Calculated properties

Q: What does optB88-vdW give for AsBi3 [Cm]?
A: The softest optical mode frequency at q = 0 (negative if unstable) is 33.08 1/cm.

Task: estimate the r²SCAN result for ZnSiO3 [Imm2] (started as Imm2).
Answer: lattice parameter a 2.743 Å, unit cell dimension b 10.85 Å, c-axis length 5.851 Å, calculated density 5.399 g/cm^3, mean nearest-neighbour distance 1.827 Å and minimum distance from Zn to any other atom 1.983 Å
Measurements on ZnSiO3 (amorphous) find a density of 3.86 g/cm³ (glass).

Q: What does GGA-PBEsol give for ordered Cd0.5Zn0.5Se [R3m]?
A: The E − E(P3m1) is -3.01 meV/atom.

Task: estimate the GGA-PBE result for MgSnSTe [P4/mmm].
Answer: density of states within about 0.2 eV of the Fermi energy 0.094 states/eV per atom